{"compound": "SrNi2B2", "space_group": "Cmcm", "method": "r2SCAN", "electronic DOS at the Fermi energy [per eV per atom]": 0.34}
{"compound": "V2ZnMgO6", "space_group": "Cm, #8", "method": "r²SCAN+U", "net magnetization [T]": 0.18}